Computed values

HSE run on PtRb2Se2 in Immm, no. 71, (100) in-plane biaxial strain of +3.6% finished: frequency of the lowest Γ-point optical mode (negative values denote imaginary frequencies) = 41.42 cm-1